Relaxed structures from a DFT study of the etch step (*Si)2(*SiCl)SiCl + Cl(g) → (*Si)2SiCl2 + *SiCl• (Cl• breaking the Si-Si dimer bond; biaxially strained by +2%) on Si(100)-(2×1), with one Cl on each dimer atom

They can include metastable forms and reference structures, such as a clean host or a free molecule. Learned potentials proposed many of the starting structures, and made any amorphous part.

A slab (Cl9H16Si56, net moment 1 μB), relaxed in r2SCAN+rVV10 with the first 32 atoms held:
81
Lattice="11.089 0 0 0 11.089 0 0 0 27.5" pbc="T T F"
H 0.821 0.821 6.004
H 6.364 0.82 6
H 1.951 1.951 6.004
H 7.497 1.952 6
H 3.594 3.594 6.004
H 9.137 3.592 6
H 4.723 4.723 6.004
H 10.269 4.724 6
H 0.82 6.364 6
H 6.366 6.366 6.004
H 1.952 7.497 6
H 7.495 7.495 6.004
H 3.592 9.137 6
H 9.138 9.138 6.004
H 4.724 10.269 6
H 10.268 10.268 6.004
Si 0 0 6.927
Si 5.545 0 6.927
Si 2.772 2.772 6.927
Si 8.317 2.772 6.927
Si 0 5.545 6.927
Si 5.545 5.545 6.927
Si 2.772 8.317 6.927
Si 8.317 8.317 6.927
Si 4.158 1.386 8.286
Si 9.703 1.386 8.286
Si 1.386 4.158 8.286
Si 6.931 4.158 8.286
Si 4.158 6.931 8.286
Si 9.703 6.931 8.286
Si 1.386 9.703 8.286
Si 6.931 9.703 8.286
Si 8.294 0.022 9.621
Si 5.567 2.749 9.62
Si 11.067 2.794 9.62
Si 8.34 5.521 9.621
Si 2.75 5.567 9.62
Si 0.023 8.294 9.62
Si 5.521 8.34 9.62
Si 2.795 11.066 9.621
Si 1.386 1.386 10.872
Si 4.157 4.157 10.87
Si 6.932 6.934 10.87
Si 9.704 9.703 10.872
Si 6.93 1.386 11.042
Si 9.704 4.158 11.043
Si 1.386 6.931 11.043
Si 4.159 9.703 11.044
Si 2.773 2.772 12.169
Si 5.548 5.542 12.163
Si 8.318 8.318 12.17
Si 0.001 11.088 12.169
Si 5.544 0.001 12.427
Si 8.318 2.771 12.422
Si 0 5.546 12.425
Si 2.769 8.318 12.427
Si 9.778 1.308 13.641
Si 4.079 1.462 13.647
Si 1.457 4.077 13.643
Si 6.859 4.238 13.638
Si 4.243 6.859 13.638
Si 9.628 7.008 13.645
Si 7.008 9.628 13.645
Si 1.311 9.783 13.649
Si 2.244 0.53 14.841
Si 0.517 2.247 14.834
Si 5.036 3.289 14.831
Si 3.305 5.008 14.811
Si 7.796 6.069 14.832
Si 6.075 7.791 14.834
Si 10.564 8.844 14.832
Si 8.842 10.565 14.832
Cl 2.834 5.589 16.748
Cl 2.73 0.053 16.781
Cl 0.012 2.751 16.758
Cl 5.544 2.81 16.759
Cl 8.28 5.582 16.772
Cl 5.583 8.274 16.773
Cl 11.047 8.358 16.773
Cl 8.358 11.048 16.773
Cl 2.806 3.772 18.887

A slab (Cl9H16Si56), relaxed in r2SCAN+rVV10 with the first 32 atoms held:
81
Lattice="11.089 0 0 0 11.089 0 0 0 27.5" pbc="T T F"
H 0.821 0.821 6.004
H 6.364 0.82 6
H 1.951 1.951 6.004
H 7.497 1.952 6
H 3.594 3.594 6.004
H 9.137 3.592 6
H 4.723 4.723 6.004
H 10.269 4.724 6
H 0.82 6.364 6
H 6.366 6.366 6.004
H 1.952 7.497 6
H 7.495 7.495 6.004
H 3.592 9.137 6
H 9.138 9.138 6.004
H 4.724 10.269 6
H 10.268 10.268 6.004
Si 0 0 6.927
Si 5.545 0 6.927
Si 2.772 2.772 6.927
Si 8.317 2.772 6.927
Si 0 5.545 6.927
Si 5.545 5.545 6.927
Si 2.772 8.317 6.927
Si 8.317 8.317 6.927
Si 4.158 1.386 8.286
Si 9.703 1.386 8.286
Si 1.386 4.158 8.286
Si 6.931 4.158 8.286
Si 4.158 6.931 8.286
Si 9.703 6.931 8.286
Si 1.386 9.703 8.286
Si 6.931 9.703 8.286
Si 8.302 0.015 9.621
Si 5.571 2.746 9.612
Si 11.078 2.787 9.614
Si 8.327 5.53 9.614
Si 2.746 5.571 9.612
Si 0.015 8.302 9.621
Si 5.53 8.327 9.614
Si 2.787 11.078 9.614
Si 4.158 4.158 10.849
Si 1.386 1.386 10.894
Si 6.93 6.93 10.894
Si 9.703 9.703 10.896
Si 6.935 1.382 11.031
Si 9.703 4.158 11.001
Si 1.382 6.935 11.031
Si 4.158 9.703 11.001
Si 2.789 2.789 12.142
Si 5.527 5.527 12.142
Si 0.002 0.002 12.178
Si 8.315 8.315 12.178
Si 8.347 2.764 12.379
Si 11.059 5.553 12.379
Si 2.764 8.347 12.379
Si 5.553 11.059 12.38
Si 4.044 1.395 13.571
Si 1.394 4.043 13.571
Si 6.922 4.272 13.571
Si 4.273 6.922 13.57
Si 9.774 1.31 13.651
Si 9.631 7.006 13.651
Si 7.006 9.631 13.651
Si 1.31 9.774 13.651
Si 5.468 2.848 14.716
Si 2.847 5.47 14.714
Si 2.232 0.52 14.811
Si 0.521 2.231 14.811
Si 7.796 6.085 14.811
Si 6.085 7.796 14.811
Si 10.552 8.853 14.807
Si 8.853 10.552 14.807
Cl 4.16 4.159 15.992
Cl 6.393 1.923 16.273
Cl 1.924 6.393 16.274
Cl 2.797 0.083 16.751
Cl 0.085 2.795 16.752
Cl 8.233 5.52 16.751
Cl 5.52 8.232 16.751
Cl 10.857 8.546 16.828
Cl 8.547 10.86 16.828

A slab (Cl9H16Si56), relaxed in r2SCAN+rVV10 with the first 32 atoms held:
81
Lattice="11.089 0 0 0 11.089 0 0 0 25" pbc="T T F"
H 0.821 0.821 6.004
H 6.364 0.82 6
H 1.951 1.951 6.004
H 7.497 1.952 6
H 3.594 3.594 6.004
H 9.137 3.592 6
H 4.723 4.723 6.004
H 10.269 4.724 6
H 0.82 6.364 6
H 6.366 6.366 6.004
H 1.952 7.497 6
H 7.495 7.495 6.004
H 3.592 9.137 6
H 9.138 9.138 6.004
H 4.724 10.269 6
H 10.268 10.268 6.004
Si 0 0 6.927
Si 5.545 0 6.927
Si 2.772 2.772 6.927
Si 8.317 2.772 6.927
Si 0 5.545 6.927
Si 5.545 5.545 6.927
Si 2.772 8.317 6.927
Si 8.317 8.317 6.927
Si 4.158 1.386 8.286
Si 9.703 1.386 8.286
Si 1.386 4.158 8.286
Si 6.931 4.158 8.286
Si 4.158 6.931 8.286
Si 9.703 6.931 8.286
Si 1.386 9.703 8.286
Si 6.931 9.703 8.286
Si 8.288 0.024 9.621
Si 5.555 2.754 9.621
Si 11.073 2.794 9.624
Si 8.353 5.515 9.621
Si 2.749 5.565 9.625
Si 0.027 8.283 9.616
Si 5.52 8.343 9.62
Si 2.789 11.078 9.62
Si 9.702 9.689 10.849
Si 1.389 1.393 10.889
Si 4.142 4.151 10.886
Si 6.935 6.931 10.855
Si 6.914 1.393 11.039
Si 4.158 9.715 11.036
Si 9.725 4.16 11.055
Si 1.392 6.928 11.052
Si 11.082 11.067 12.144
Si 2.765 2.775 12.22
Si 5.539 5.546 12.152
Si 8.32 8.31 12.153
Si 5.526 0.013 12.437
Si 8.309 2.778 12.407
Si 2.773 8.329 12.422
Si 0.026 5.544 12.464
Si 9.743 1.274 13.586
Si 6.869 4.268 13.618
Si 4.291 6.914 13.578
Si 9.633 7.013 13.641
Si 7.008 9.632 13.61
Si 1.308 9.788 13.642
Si 4.069 1.47 13.702
Si 1.452 4.05 13.724
Si 0.416 2.203 14.829
Si 7.795 6.094 14.825
Si 6.085 7.812 14.811
Si 10.558 8.85 14.822
Si 8.832 10.55 14.811
Si 2.205 0.523 14.879
Si 5.139 3.27 14.873
Si 3.134 4.584 15.35
Cl 2.856 6.443 16.259
Cl 5.999 2.58 16.616
Cl 10.637 2.688 16.638
Cl 5.669 8.376 16.747
Cl 8.245 5.63 16.78
Cl 10.97 8.387 16.787
Cl 2.675 10.965 16.778
Cl 8.365 10.97 16.768
Cl 2.715 3.383 17.014

A slab (Cl9H16Si56, net moment 1 μB), relaxed in r2SCAN+rVV10 with the first 32 atoms held:
81
Lattice="11.089 0 0 0 11.089 0 0 0 25" pbc="T T F"
H 0.821 0.821 6.004
H 6.364 0.82 6
H 1.951 1.951 6.004
H 7.497 1.952 6
H 3.594 3.594 6.004
H 9.137 3.592 6
H 4.723 4.723 6.004
H 10.269 4.724 6
H 0.82 6.364 6
H 6.366 6.366 6.004
H 1.952 7.497 6
H 7.495 7.495 6.004
H 3.592 9.137 6
H 9.138 9.138 6.004
H 4.724 10.269 6
H 10.268 10.268 6.004
Si 0 0 6.927
Si 5.545 0 6.927
Si 2.772 2.772 6.927
Si 8.317 2.772 6.927
Si 0 5.545 6.927
Si 5.545 5.545 6.927
Si 2.772 8.317 6.927
Si 8.317 8.317 6.927
Si 4.158 1.386 8.286
Si 9.703 1.386 8.286
Si 1.386 4.158 8.286
Si 6.931 4.158 8.286
Si 4.158 6.931 8.286
Si 9.703 6.931 8.286
Si 1.386 9.703 8.286
Si 6.931 9.703 8.286
Si 8.288 0.024 9.62
Si 5.554 2.756 9.623
Si 11.071 2.794 9.626
Si 8.355 5.516 9.623
Si 2.749 5.563 9.624
Si 0.028 8.279 9.616
Si 5.522 8.34 9.617
Si 2.789 11.083 9.614
Si 9.699 9.684 10.845
Si 1.387 1.392 10.888
Si 4.136 4.148 10.892
Si 6.932 6.923 10.856
Si 6.915 1.395 11.039
Si 4.158 9.723 11.021
Si 9.726 4.159 11.063
Si 1.392 6.921 11.054
Si 11.075 11.066 12.137
Si 2.764 2.766 12.226
Si 5.534 5.545 12.154
Si 8.321 8.305 12.151
Si 5.532 0.007 12.427
Si 8.302 2.78 12.414
Si 2.768 8.352 12.393
Si 0.033 5.535 12.478
Si 4.329 6.993 13.529
Si 9.737 1.266 13.584
Si 6.849 4.264 13.63
Si 9.627 7.002 13.641
Si 7.025 9.642 13.609
Si 1.297 9.78 13.628
Si 4.066 1.444 13.694
Si 1.445 4.017 13.749
Si 0.406 2.179 14.828
Si 7.784 6.094 14.828
Si 6.104 7.843 14.808
Si 10.56 8.835 14.814
Si 8.843 10.545 14.811
Si 2.199 0.499 14.871
Si 5.131 3.227 14.881
Si 3.102 4.449 15.434
Cl 2.957 6.361 16.227
Cl 6.002 2.53 16.617
Cl 10.621 2.678 16.633
Cl 5.662 8.392 16.744
Cl 8.227 5.635 16.786
Cl 11.002 8.358 16.77
Cl 2.678 10.927 16.764
Cl 8.382 10.946 16.775
Cl 2.693 3.313 17.116

A slab (Cl9H16Si56, net moment 1 μB), relaxed in r2SCAN+rVV10 with the first 32 atoms held:
81
Lattice="11.089 0 0 0 11.089 0 0 0 25" pbc="T T F"
H 0.821 0.821 6.004
H 6.364 0.82 6
H 1.951 1.951 6.004
H 7.497 1.952 6
H 3.594 3.594 6.004
H 9.137 3.592 6
H 4.723 4.723 6.004
H 10.269 4.724 6
H 0.82 6.364 6
H 6.366 6.366 6.004
H 1.952 7.497 6
H 7.495 7.495 6.004
H 3.592 9.137 6
H 9.138 9.138 6.004
H 4.724 10.269 6
H 10.268 10.268 6.004
Si 0 0 6.927
Si 5.545 0 6.927
Si 2.772 2.772 6.927
Si 8.317 2.772 6.927
Si 0 5.545 6.927
Si 5.545 5.545 6.927
Si 2.772 8.317 6.927
Si 8.317 8.317 6.927
Si 4.158 1.386 8.286
Si 9.703 1.386 8.286
Si 1.386 4.158 8.286
Si 6.931 4.158 8.286
Si 4.158 6.931 8.286
Si 9.703 6.931 8.286
Si 1.386 9.703 8.286
Si 6.931 9.703 8.286
Si 8.294 0.022 9.621
Si 5.567 2.749 9.62
Si 11.067 2.794 9.62
Si 8.34 5.521 9.621
Si 2.749 5.567 9.62
Si 0.023 8.294 9.62
Si 5.521 8.34 9.62
Si 2.795 11.066 9.621
Si 1.386 1.386 10.873
Si 4.157 4.157 10.871
Si 6.932 6.934 10.87
Si 9.704 9.702 10.871
Si 6.929 1.386 11.042
Si 9.704 4.158 11.043
Si 1.386 6.931 11.043
Si 4.159 9.703 11.044
Si 2.773 2.772 12.17
Si 5.547 5.542 12.164
Si 8.318 8.317 12.17
Si 0.001 11.087 12.169
Si 5.544 0.001 12.427
Si 8.318 2.771 12.422
Si 0 5.546 12.425
Si 2.769 8.318 12.427
Si 9.778 1.307 13.64
Si 4.078 1.461 13.648
Si 1.457 4.078 13.644
Si 6.859 4.238 13.638
Si 4.243 6.86 13.638
Si 9.628 7.008 13.645
Si 7.008 9.628 13.644
Si 1.311 9.783 13.65
Si 2.243 0.53 14.843
Si 0.515 2.247 14.834
Si 5.036 3.288 14.83
Si 3.307 5.007 14.812
Si 7.794 6.07 14.834
Si 6.074 7.793 14.834
Si 10.565 8.842 14.832
Si 8.843 10.563 14.833
Cl 2.729 0.052 16.782
Cl 0.005 2.753 16.756
Cl 5.543 2.812 16.759
Cl 2.84 5.584 16.754
Cl 8.277 5.585 16.773
Cl 5.582 8.282 16.771
Cl 11.053 8.351 16.772
Cl 8.359 11.046 16.774
Cl 2.789 3.798 18.9

A slab (Cl9H16Si56, net moment 1 μB), relaxed in r2SCAN+rVV10 with the first 32 atoms held:
81
Lattice="11.089 0 0 0 11.089 0 0 0 25" pbc="T T F"
H 0.821 0.821 6.004
H 6.364 0.82 6
H 1.951 1.951 6.004
H 7.497 1.952 6
H 3.594 3.594 6.004
H 9.137 3.592 6
H 4.723 4.723 6.004
H 10.269 4.724 6
H 0.82 6.364 6
H 6.366 6.366 6.004
H 1.952 7.497 6
H 7.495 7.495 6.004
H 3.592 9.137 6
H 9.138 9.138 6.004
H 4.724 10.269 6
H 10.268 10.268 6.004
Si 0 0 6.927
Si 5.545 0 6.927
Si 2.772 2.772 6.927
Si 8.317 2.772 6.927
Si 0 5.545 6.927
Si 5.545 5.545 6.927
Si 2.772 8.317 6.927
Si 8.317 8.317 6.927
Si 4.158 1.386 8.286
Si 9.703 1.386 8.286
Si 1.386 4.158 8.286
Si 6.931 4.158 8.286
Si 4.158 6.931 8.286
Si 9.703 6.931 8.286
Si 1.386 9.703 8.286
Si 6.931 9.703 8.286
Si 8.279 0.028 9.616
Si 5.563 2.749 9.625
Si 11.082 2.79 9.615
Si 8.34 5.522 9.617
Si 2.756 5.553 9.623
Si 0.024 8.287 9.62
Si 5.516 8.355 9.623
Si 2.794 11.071 9.626
Si 9.684 9.699 10.845
Si 1.392 1.387 10.888
Si 4.148 4.136 10.892
Si 6.922 6.932 10.857
Si 9.723 4.159 11.021
Si 1.395 6.915 11.039
Si 6.921 1.391 11.054
Si 4.158 9.725 11.063
Si 11.065 11.075 12.137
Si 2.766 2.764 12.227
Si 5.545 5.533 12.154
Si 8.304 8.321 12.151
Si 8.351 2.768 12.393
Si 0.007 5.532 12.428
Si 2.78 8.302 12.414
Si 5.535 0.033 12.478
Si 6.99 4.327 13.533
Si 9.78 1.297 13.627
Si 4.264 6.849 13.63
Si 9.642 7.025 13.609
Si 7.001 9.627 13.641
Si 1.266 9.738 13.584
Si 4.017 1.446 13.749
Si 1.444 4.066 13.695
Si 2.179 0.406 14.828
Si 7.843 6.103 14.809
Si 6.094 7.784 14.829
Si 10.544 8.844 14.81
Si 8.834 10.56 14.814
Si 0.499 2.199 14.871
Si 3.227 5.131 14.881
Si 4.448 3.103 15.434
Cl 6.355 2.96 16.24
Cl 2.528 6.003 16.616
Cl 2.68 10.619 16.632
Cl 8.394 5.661 16.744
Cl 10.922 2.679 16.762
Cl 5.635 8.227 16.787
Cl 10.945 8.384 16.775
Cl 8.356 11.004 16.769
Cl 3.303 2.692 17.111

A slab (Cl9H16Si56, net moment 1 μB), relaxed in r2SCAN+rVV10 with the first 32 atoms held:
81
Lattice="11.089 0 0 0 11.089 0 0 0 27.5" pbc="T T F"
H 0.821 0.821 6.004
H 6.364 0.82 6
H 1.951 1.951 6.004
H 7.497 1.952 6
H 3.594 3.594 6.004
H 9.137 3.592 6
H 4.723 4.723 6.004
H 10.269 4.724 6
H 0.82 6.364 6
H 6.366 6.366 6.004
H 1.952 7.497 6
H 7.495 7.495 6.004
H 3.592 9.137 6
H 9.138 9.138 6.004
H 4.724 10.269 6
H 10.268 10.268 6.004
Si 0 0 6.927
Si 5.544 0 6.927
Si 2.772 2.772 6.927
Si 8.317 2.772 6.927
Si 0 5.544 6.927
Si 5.544 5.544 6.927
Si 2.772 8.317 6.927
Si 8.317 8.317 6.927
Si 4.158 1.386 8.286
Si 9.703 1.386 8.286
Si 1.386 4.158 8.286
Si 6.931 4.158 8.286
Si 4.158 6.931 8.286
Si 9.703 6.931 8.286
Si 1.386 9.703 8.286
Si 6.931 9.703 8.286
Si 8.296 0.021 9.623
Si 5.567 2.749 9.619
Si 11.078 2.795 9.617
Si 8.334 5.529 9.617
Si 2.746 5.57 9.625
Si 0.021 8.296 9.626
Si 5.522 8.328 9.617
Si 2.788 11.072 9.617
Si 1.394 1.395 10.889
Si 4.159 4.158 10.871
Si 6.921 6.922 10.889
Si 9.702 9.704 10.884
Si 6.93 1.386 11.04
Si 9.722 4.178 11.014
Si 4.138 9.683 11.014
Si 1.383 6.934 11.054
Si 0.005 0.004 12.182
Si 2.794 2.784 12.191
Si 5.533 5.523 12.191
Si 8.312 8.312 12.182
Si 8.351 2.794 12.376
Si 11.079 5.556 12.437
Si 2.76 8.327 12.437
Si 5.522 11.054 12.376
Si 9.775 1.344 13.621
Si 4.082 1.404 13.612
Si 1.452 4.071 13.647
Si 6.912 4.235 13.612
Si 4.245 6.865 13.647
Si 6.972 9.63 13.621
Si 9.626 7.032 13.687
Si 1.285 9.78 13.687
Si 2.241 0.527 14.846
Si 0.516 2.248 14.844
Si 5.32 2.996 14.781
Si 7.789 6.075 14.846
Si 6.068 7.8 14.844
Si 8.77 10.636 14.778
Si 10.469 8.937 14.863
Si 2.839 5.478 14.958
Cl 1.511 6.806 15.811
Cl 6.008 2.309 16.583
Cl 8.305 0.011 16.726
Cl 3.645 4.672 16.687
Cl 2.748 0.073 16.791
Cl 0.035 2.764 16.78
Cl 8.244 5.568 16.791
Cl 5.552 8.282 16.78
Cl 10.637 8.769 16.92

A slab (Cl9H16Si56), relaxed in r2SCAN+rVV10 with the first 32 atoms held:
81
Lattice="11.089 0 0 0 11.089 0 0 0 27.5" pbc="T T F"
H 0.821 0.821 6.004
H 6.364 0.82 6
H 1.951 1.951 6.004
H 7.497 1.952 6
H 3.594 3.594 6.004
H 9.137 3.592 6
H 4.723 4.723 6.004
H 10.269 4.724 6
H 0.82 6.364 6
H 6.366 6.366 6.004
H 1.952 7.497 6
H 7.495 7.495 6.004
H 3.592 9.137 6
H 9.138 9.138 6.004
H 4.724 10.269 6
H 10.268 10.268 6.004
Si 0 0 6.927
Si 5.545 0 6.927
Si 2.772 2.772 6.927
Si 8.317 2.772 6.927
Si 0 5.545 6.927
Si 5.545 5.545 6.927
Si 2.772 8.317 6.927
Si 8.317 8.317 6.927
Si 4.158 1.386 8.286
Si 9.703 1.386 8.286
Si 1.386 4.158 8.286
Si 6.931 4.158 8.286
Si 4.158 6.931 8.286
Si 9.703 6.931 8.286
Si 1.386 9.703 8.286
Si 6.931 9.703 8.286
Si 8.302 0.014 9.621
Si 5.571 2.746 9.612
Si 11.078 2.787 9.614
Si 8.328 5.53 9.614
Si 2.746 5.571 9.612
Si 0.015 8.302 9.621
Si 5.53 8.327 9.614
Si 2.787 11.079 9.614
Si 4.158 4.158 10.849
Si 1.386 1.386 10.894
Si 6.93 6.93 10.894
Si 9.703 9.703 10.896
Si 6.935 1.382 11.031
Si 9.703 4.158 11.001
Si 1.382 6.935 11.031
Si 4.158 9.703 11.001
Si 2.789 2.789 12.142
Si 5.527 5.527 12.141
Si 0.002 0.001 12.178
Si 8.315 8.315 12.178
Si 8.347 2.764 12.379
Si 11.059 5.553 12.379
Si 2.764 8.347 12.379
Si 5.553 11.059 12.38
Si 4.044 1.395 13.57
Si 1.394 4.044 13.571
Si 6.922 4.272 13.57
Si 4.273 6.922 13.57
Si 9.774 1.31 13.651
Si 9.631 7.006 13.65
Si 7.006 9.631 13.651
Si 1.31 9.774 13.651
Si 5.468 2.848 14.715
Si 2.848 5.469 14.715
Si 2.232 0.52 14.811
Si 0.521 2.231 14.812
Si 7.796 6.084 14.811
Si 6.085 7.795 14.811
Si 10.552 8.852 14.807
Si 8.853 10.552 14.806
Cl 4.16 4.158 15.992
Cl 6.393 1.922 16.273
Cl 1.925 6.392 16.275
Cl 2.797 0.083 16.751
Cl 0.085 2.795 16.752
Cl 8.233 5.52 16.751
Cl 5.521 8.231 16.751
Cl 10.856 8.545 16.829
Cl 8.547 10.859 16.828
